Calculated properties

RS-DDH predicts that ordered Mg0.75Hg0.25O (Imm2, orthorhombic) has a calculated band-gap energy of 2.73 eV.